First-principles data

When one HF molecule in B/P co-doped amorphous silica (3 B and 2 P per 14 Si, Si28B6P4O75 supercell) (one cell's bottleneck, ring composition 9 Si, 2 B, 2 P, 13 O, center 2.33 Å from the nearest unperturbed host atom, shortest guest–host distance 1.65 Å (H–O)) is calculated with r²SCAN+rVV10 (remark: the glass is a bond-switching model; for the intact gas, which may also react with the glass), the length of the diffusive jump over the energy barrier is 5.1 Å, the maximum host-atom displacement between the endpoints of the migration step is 0.6 Å, the ΔE‡ for that one hop from the shallower to the deeper site (coarser settings) is 0.32 eV and the diffusion barrier of that individual hop from its more stable site, with coarser settings is 0.62 eV.